4H-CSi in #186, pair made of Al replacing Si and a vacancy on the C sublattice (AlSi–VC), on the hexagonal site of C and the quasi-cubic site of Si, net spin 0 μB at charge +1 and 1 μB at charge 0, in a metastable form at charge +1 by HSE (remark: such values missed their lab check) => PL FWHM (0 K, electron capture, initial charge +1) 0.35 eV, spectral width of the emission at T = 0 K (h⁺ capture, initial q = 0) 0.39 eV
m-HfO2, pair made of Lu replacing Hf and a vacancy on the O sublattice (LuHf–VO), on the O site with 3 Hf neighbours at a mean 2.08 Å, net spin 0 μB at charge +1 and 1 μB at charge 0, in a metastable form at charge 0 by HSE (remark: the host also self-traps holes; such values missed their lab check) => spectral width of the emission at T = 0 K (h⁺ capture, initial q = 0) 0.52 eV
monoclinic Ga2O3, Bi replacing Ga (BiGa), on the Ga site with 6 O neighbours at a mean 2.00 Å, net spin 0 μB at charge +2 and 1 μB at charge +1 by HSE (remark: the host also self-traps holes; such values missed their lab check) => spectral width of the emission at T = 0 K (h⁺ capture, initial q = +1) 0.56 eV